Calculated properties

DFT-PBE run on YPtIn (space group Pnma, no. 62) finished: formation energy from the elements = -0.97 eV/atom
r2SCAN+rVV10 run on MgHg3Se4 (space group P-43m, no. 215) finished: density ρ = 6.93 g/cm^3, energy relative to the most stable decomposition products = 37 meV per atom, cohesive energy Ec = 2.38 eV/atom
DFT-PBE run on La5Fe3O12 (space group P1, no. 1) finished: calculated VBM–CBM gap = 0.11 eV
DFT-PBE run on Mn2Co4GeSi (space group P4/mmm, no. 123) finished: formation energy from the elements = -0.33 eV/atom
DFT-r2SCAN run on LuHfNbO6 (space group P312) finished: formation energy from the elements = -3.33 eV/atom
DFT-PBE run on BaEuTe4 (space group P4/nbm, no. 125) finished: magnetic moment = 0.00 μ_B/atom
DFT-r2SCAN run on YScFe4B4 (space group P4/mmm, no. 123) finished: formation energy from the elements = -0.41 eV/atom
DFT-PBE run on K2TiTeO6 (space group R3) finished: density ρ = 3.78 g/cm^3, energy relative to the most stable decomposition products = -10 meV per atom, cohesive energy Ec = 4.73 eV/atom